First-principles data

HfTaTi2N4 (I-4m2) / PBEsol / density 10.43 g/cm³ / mean distance to the nearest neighbour 2.142 Å / lattice constant a 4.336 Å / lattice constant c 8.656 Å / mean distance from the Ta site to its 6 nearest neighbours 2.175 Å
B2 BePd / PBEsol / density 8.754 g/cm³ / mean distance to the nearest neighbour 2.423 Å / lattice constant a 2.798 Å / mean distance from the Be site to its 8 nearest neighbours 2.423 Å; vs experimental value: density = 8.54 g/cm³ (X-ray density), a = 2.82 Å (cP2)